| Formula | Theory | d_min(adatom–H) at the saddle point of the lowest-energy hopping path [Å] | Adatom height at the transition state of the easiest hop, relative to the clean surface's outermost atom [Å] | net Bader charge at the saddle point of the lowest-energy hopping path [e] | Hirshfeld spin moment (absolute value) of the diffusing adatom at the top of the lowest hopping barrier [μB] |
|---|---|---|---|---|---|
| single Cu atom adsorbed on Si(111) with a monolayer of H (one atop each top-layer Si atom) | r2SCAN+rVV10 | 1.68 | -0.29 | 0.35 | 0.03 |